Calculated properties

compound, space group, functional, density of states N(E) averaged over approximately EF ± 0.2 eV [states/eV per atom], degree of spin polarisation around EF [%], largest atomic spin magnetic moment [μB]
MnCoZn6, "Fm-3m, #225", PBEsol, 0.513, -21.11, 2.286